Simulation summary

the reaction BHOC(CF3)(CHC(CF3)(O))* → BOC(CF3)(CHC(CF3)(O))* + H* on Rh(100) by rev-vdW-DF2 (remark: this method missed its lab check) => activation barrier from the adsorbed reactant 0.25 eV